At the GW (G0W0@PBEsol) level, Ge2CO2 (space group I-4m2) (biaxially strained by -3% in the (001) plane) shows a calculated bandgap energy of 3.1 eV.